Simulation summary

[r2SCAN+rVV10 on rescaled r2SCAN geometries] TaN (P-62m), C trapped at a vacancy of Ta, the lowest of the inequivalent Ta sites, C next to 1 N, host N displaced off the lattice sites, including the vacancy's formation, C taken from diamond, removed Ta referred to the pure element (remark: not checked against measurements; a site further from the vacancy may bind it more): solution energy (without zero-point energy) = 6.06 eV
[RPBE on r2SCAN geometries] cubic titanium nitride (Fm-3m, No. 225), Os_{Ti}, rich limits from the elemental reference phases or the onset of spontaneous vacancy formation, neglecting secondary compound phases (remark: not checked against measurements): solution energy (Ti-rich, Os from bulk Os) = 4.67 eV, solution energy (N-rich, Os from bulk Os) = 2.90 eV
[PBEsol on r2SCAN geometries] HfN (Fm-3m), Nb on Hf's site (remark: not checked against measurements): solution energy (against bulk Nb and bulk Hf) = 1.27 eV
[DD-PBE0 on r2SCAN geometries] interstitial Co atom in phosphosilicate glass with P/Si ratio 1/8, total charge +2, EF halfway between the band edges, sample mean over cells with the metal at each cell's lowest-energy site (remark: not checked against measurements; the glass is a bond-switching model): solution energy (against a free Co atom) = -2.63 eV
[r2SCAN+rVV10 on rescaled r2SCAN geometries] tetragonal niobium trialuminide (I4/mmm, No. 139), P bound to the Nb vacancy, P neighboring 8 Al, incl. Nb vacancy formation, μ_P from P2(g), μ_Nb from pure Nb (remark: not checked against measurements): solution energy (without zero-point energy) = 2.09 eV, solution energy (with zero-point energy from r2SCAN) = 2.12 eV
[RPBE on r2SCAN geometries] orthorhombic rhodium silicide (Pnma, No. 62), Nb_{Si}, rich limits from the elemental reference phases or the onset of spontaneous vacancy formation, neglecting secondary compound phases (remark: not checked against measurements): solution energy (Rh-rich, Nb from bulk Nb) = 0.66 eV, solution energy (Si-rich, Nb from bulk Nb) = 2.24 eV
[HSE06 on r2SCAN geometries] Ga interstitial in a-HfO2, total charge +3, EF halfway between the band edges, sample mean over cells with the metal at each cell's lowest-energy site (remark: not checked against measurements; a learned potential made the glass): solution energy (against a free Ga atom) = -3.51 eV
[optB86b-vdW on r2SCAN geometries] Ti2AlN (P63/mmc), Cd on N's site (remark: not checked against measurements): solution energy (against bulk Cd and N2) = 10.45 eV
[r2SCAN+rVV10 on r2SCAN geometries] Sn interstitial in a-Ta2O5, total charge +2, EF halfway between the band edges, sample mean over cells with the metal at each cell's lowest-energy site (remark: not checked against measurements; a learned potential made the glass; the glass settled further in some cells): solution energy (against bulk Sn) = -1.53 eV, solution energy (against a free Sn atom) = -4.92 eV
[r2SCAN on r2SCAN+rVV10 geometries] non-crystalline InGaZnO4, one Ne atom, guest in the most stable position of one cell, its centre 2.39 Å from the nearest atom of the empty glass, nearest guest–host pair Ne–Zn at 2.47 Å (remark: not checked against measurements; a learned potential made the glass): solution energy (from the free gas, negative if bound) = 0.44 eV
[RPBE on r2SCAN geometries] cubic RuTi (Pm-3m, No. 221), Zn_{Ti}, rich limits from the elemental reference phases or the onset of spontaneous vacancy formation, neglecting secondary compound phases (remark: not checked against measurements; may not be converged with the cell's size): solution energy (Ru-rich, Zn from bulk Zn) = -0.61 eV, solution energy (Ti-rich, Zn from bulk Zn) = 0.87 eV
[optB86b-vdW on r2SCAN geometries] hexagonal osmium (P63/mmc, No. 194), Pd_{Os} (remark: not checked against measurements): solution energy (against bulk Pd) = 0.92 eV
[r2SCAN] Ta4N5 (I4/m), H trapped at a vacancy of N, the lowest of the inequivalent N sites, H next to 5 Ta, including the vacancy's formation, H taken from H2 gas, removed N referred to the pure element (remark: not checked against measurements): solution energy (without zero-point energy) = 2.56 eV, solution energy (with zero-point energy) = 2.59 eV
[r2SCAN] hexagonal niobium diboride (P6/mmm, No. 191), H bound to the Nb vacancy, H neighboring 1 B, incl. Nb vacancy formation, μ_H from H2(g), μ_Nb from pure Nb (remark: not checked against measurements; the real crystal is probably full of vacancies, unlike this ideal one): solution energy (without zero-point energy) = 2.62 eV, solution energy (with zero-point energy) = 2.69 eV
[RPBE on rescaled r2SCAN geometries] cubic trinickel silicide (Pm-3m, No. 221), Br_{i}, most stable site, Br takes a site of Si and pushes that atom out, Br next to 10 Ni, one Si atom moved from its own site to a site of Ni, host Ni displaced off the lattice sites, Br taken from HBr with release of H2 (remark: not checked against measurements; the small cell strains the interstitial, raising its energy): solution energy (without zero-point energy) = 7.68 eV, solution energy (with zero-point energy from r2SCAN) = 7.69 eV
[HSE06 on r2SCAN geometries] Rh interstitial in a-TiSi2O6, total charge +1, EF halfway between the band edges, sample mean over cells with the metal at each cell's lowest-energy site (remark: not checked against measurements; a learned potential made the glass; the glass settled further in some cells): solution energy (against a free Rh atom) = -3.12 eV
[RPBE on rescaled r2SCAN geometries] Ta (Im-3m), Ar trapped at a vacancy, Ar next to 9 Ta, including the vacancy's formation, Ar taken from Ar gas (remark: not checked against measurements): solution energy (without zero-point energy) = 7.52 eV, solution energy (with zero-point energy from r2SCAN) = 7.54 eV
[r2SCAN] NiAl (Pm-3m), Cr on Ni's site, rich limits set by the pure elements or spontaneous vacancies, ignoring other compounds (remark: not checked against measurements): solution energy (Ni-rich, Cr from bulk Cr) = 1.56 eV, solution energy (Al-rich, Cr from bulk Cr) = 0.50 eV
[r2SCAN] V interstitial in a-Ru80P20, largest-void insertion with ionic relaxation, mean of the per-site values (remark: not checked against measurements; a learned potential made the glass): solution energy (against bulk V) = -0.49 eV, solution energy at the easiest hop's saddle (against bulk V) = 0.59 eV
[r2SCAN] Ta5N6 (P63/mcm), Ge on N's site (remark: not checked against measurements; the ideal crystal is unstable in this method): solution energy (against bulk Ge and N2) = 5.34 eV
[r2SCAN+rVV10 on rescaled r2SCAN geometries] cubic gold (Fm-3m, No. 225), F bound to a monovacancy, F neighboring 12 Au, incl. vacancy formation, μ_F from F2(g) (remark: not checked against measurements): solution energy (without zero-point energy) = -1.13 eV
[r2SCAN] trigonal Al3Ni2 (P-3m1, No. 164), P_{i}, ground-state site, kick-out geometry with P on the Al site, P neighbors: 6 Ni and 4 Al, matrix Al shifted off-lattice, P source: PH3, by-product: H2 (remark: not checked against measurements): solution energy (without zero-point energy) = 0.90 eV, solution energy (with zero-point energy) = 0.71 eV
[HSE06 on r2SCAN geometries] Ir interstitial in a-Zn2SiO4, total charge +1, EF halfway between the band edges, sample mean over cells with the metal at each cell's lowest-energy site (remark: not checked against measurements; a learned potential made the glass): solution energy (against a free Ir atom) = -4.68 eV
[r2SCAN] Ta4N3 (I4/mmm), interstitial V, vacancy-ordered rock-salt structure (remark: not checked against measurements; the ideal crystal is unstable in this method): solution energy (against bulk V) = 6.24 eV
[PBEsol on r2SCAN geometries] W interstitial in a-GeSe, total charge +5, EF halfway between the band edges, sample mean over cells with the metal at each cell's lowest-energy site (remark: not checked against measurements; a learned potential made the glass): solution energy (against bulk W) = 2.89 eV, solution energy (against a free W atom) = -6.25 eV
[PBEsol on r2SCAN geometries] an extra Au atom in amorphous Si3N4, charge -1, Fermi level at mid-gap, mean over cells' lowest sites (remark: not checked against measurements; a learned potential made the glass; the guest binds to a flaw of the glass in some cells): solution energy (against bulk Au) = 1.93 eV, solution energy (against a free Au atom) = -1.80 eV
[PBEsol on r2SCAN geometries] V2AlC (P63/mmc), Zr on V's site (remark: not checked against measurements): solution energy (against bulk Zr and bulk V) = 0.58 eV
[optB86b-vdW on r2SCAN geometries] orthorhombic dinickel silicide (Pnma, No. 62), Sb_{Si} (remark: not checked against measurements): solution energy (against bulk Sb and bulk Si) = 2.05 eV
[optB86b-vdW on r2SCAN geometries] tetragonal Al3Ru2 (I4/mmm, No. 139), Co_{Al}, most stable of the symmetry-inequivalent sites (remark: not checked against measurements): solution energy (against bulk Co and bulk Al) = 1.90 eV
[r2SCAN] Rh interstitial in a-SrTiO3, total charge -1, EF halfway between the band edges, sample mean over cells with the metal at each cell's lowest-energy site (remark: not checked against measurements; a learned potential made the glass): solution energy (against bulk Rh) = 3.20 eV, solution energy (against a free Rh atom) = -2.21 eV
[PBEsol on r2SCAN geometries] an extra Mo atom in amorphous GeS2, charge +1, Fermi level at mid-gap, mean over cells' lowest sites (remark: not checked against measurements; a learned potential made the glass; the guest binds to a flaw of the glass in some cells): solution energy (against bulk Mo) = 0.57 eV, solution energy (against a free Mo atom) = -6.55 eV
[r2SCAN] NbN (P-6m2), Bi on Nb's site (remark: not checked against measurements): solution energy (against bulk Bi and bulk Nb) = 6.96 eV